Calculated properties

| crystal | space group | system | method | remark | result |
|---|---|---|---|---|---|
| InGaZnO$_4$ (amorphous, quench rate = 270 K/ps) | - | In atom (bonded to 6 O; 3.85 Å from the defect) at an O vacancy holding one H (charge -1; as H on metal; the missing O was bonded to 1 In and 3 Zn; nearest metals In at 1.6 Å, In at 1.8 Å, Zn at 2.0 Å, Zn at 3.6 Å and In at 3.9 Å) | r²SCAN | such values missed their lab check, which had only other elements; a learned potential made the glass; metals trap two of the electrons, and in HSE06 such forms are almost never as stable as charge +1; includes a lasting rearrangement of the glass | quadrupole coupling C_Q of ¹¹⁵In 164 MHz; field-gradient asymmetry η 0.83 |
| low quartz (silica) | - | As$_{\mathrm{Si}}$–C$_{\mathrm{Si}}$ pair, charge +1, atom: O with 1 As at 1.62 Å, 1.6 Å from the defect | r2SCAN ΔSCF | such values missed their lab check | core-level O 1s binding-energy shift (relative to the perfect crystal) -0.64 eV; initial-state part of the O 1s shift (relative to the perfect crystal) 0.24 eV; final-state (screening) part of the O 1s shift (relative to the perfect crystal) -0.88 eV |
| diamond cubic Si | Fd-3m | Se on Si's site next to interstitial N, charge +1, Cs symmetry, local vibrational mode: the 2nd highest of 3 | r²SCAN | - | share of the mode's kinetic energy (on the defect's N) 0.62; share of the mode's kinetic energy (on a Si 1.73 Å from the defect's N) 0.28; share of the mode's kinetic energy (on a Si 1.71 Å from the defect's N) 0.05; share of the mode's kinetic energy (on a Si 1.76 Å from the defect's N) 0.04; angle of the motion from a ⟨111⟩ direction (for the defect's N) 26 degrees |
| single adsorbed Ru atom at a B step on Ru(0001) with a triangular microfacet and an ordered In in every third edge site | - | - | transition-state theory on PBEsol | the same calculation in r2SCAN+rVV10 missed its lab check on barriers; the adatom is metastable, as it's lower once it enters or rearranges the surface; functionals disagree on its spin; the added element's arrangement is assumed | rate per path of hopping along the step's foot (25 °C) 1.1e-08 s⁻¹; rate per path of hopping along the step's foot (100 °C) 0.00012 s⁻¹; rate per path of hopping along the step's foot (250 °C) 5.3 s⁻¹; rate per path of hopping along the step's foot (400 °C) 2000 s⁻¹ |
| 180° wall with an (010) wall plane in the polar o-phase (Pca2_1) of HfO$_2$ | - | with the tetragonal pattern reversed and the polar layers shifted by half a cell | HSE06 on r2SCAN+rVV10 geometries | not checked against measurements; the cell's two walls differ; a lower form on the path isn't counted | wall energy 362.1 mJ/m²; barrier for the whole wall to move one step (with oxygen staying in its cation tetrahedron) 270.4 mJ/m² |